Simulation summary

With r²SCAN molecular dynamics, we obtain for one impact of a neutral 6.8 eV Xe atom on bare Pt(111) slab (incidence angle 45° from the surface normal, impact parameters 1.53 and 1.54 Å to two top-layer Pt atoms, slab at 0 K, depth measured from the topmost host atom, positive inward) (remark: one trajectory, not a mean) a kinetic energy of the projectile at t = 117.6 fs of 3.87 eV, a kinetic energy of the projectile at t = 134.5 fs of 3.50 eV, a kinetic energy of the projectile at t = 190.3 fs of 3.96 eV, a kinetic energy of the projectile at t = 243.3 fs of 4.19 eV, a kinetic energy of the projectile at t = 295.6 fs of 4.19 eV and a kinetic energy of the projectile at t = 348.1 fs of 4.14 eV.